First-principles data

formula	symmetry	case	method	remark	result
tetragonal ordered AlSb0.5As0.5	P-4m2, #115	superlattice period 1 + 1	PBE0	-	calculated band gap 2.06 eV
Ta2NbVC2	P3m1	1 + 1 superlattice	DFT-r2SCAN	-	density of electronic states g(E) within roughly 0.4 eV on either side of the Fermi level 0.380 states/eV per atom
FeCoPd	P3m1	-	DFT-r2SCAN	-	total magnetic moment per atom 1.70 μB per atom
Mn6Hg2CN	P4/mmm	-	MACE-MPA-0 (machine-learned potential)	-	E_f -0.02 eV/atom
InGaS2	-	sheet, two layers, turned 180°, S over a hollow	HSE06@PBE	doubtful	ionization potential 6.83 eV
orthorhombic ordered Zr0.5Ti0.5TaW	Pmma, #51	superlattice period 1 + 1	PET-OMAD-S (machine-learned potential)	-	E_f 0.17 eV/atom
BaSrTaSnO6	P4/mmm	2 + 2 superlattice	DFT-r2SCAN	-	density of electronic states g(E) within roughly 0.4 eV on either side of the Fermi level 0.187 states/eV per atom
trigonal Bi2SnInCu2Pd2	P3m1, #156	superlattice period 2 + 2	DFT-r2SCAN	-	volume per atom 20.7 Å³/atom
WSe2	-	sheet, two layers, turned 180°, Se over Se	HSE06@PBE	-	ionization potential 5.31 eV
InS	-	sheet, two layers, parallel, S over S	HSE06@PBE	-	calculated Eg^dir 2.332 eV
monoclinic Ni2PtCo	P2/m, #10	-	PET-OMat-S (machine-learned potential)	-	volume per atom 12.2 Å³/atom
MoTe2	-	sheet	HSE06@PBE	-	calculated Eg^dir 1.640 eV